DFT results

Compound	System	Method	Calculated widest gap in the density of states around E_F [eV]	Calculated energy gap between occupied and unoccupied states [eV]	Total magnetic moment per cell [μB]	Maximum spin magnetic moment on a single atom [μB]	expt.
wurtzite magnesium telluride	antimony atom occupying a tellurium lattice site, 1 in 18	HSEsol	2.107	0.556	1	0.289	undoped MgTe (β, wurtzite, P63mc): band gap 3.49 eV (direct)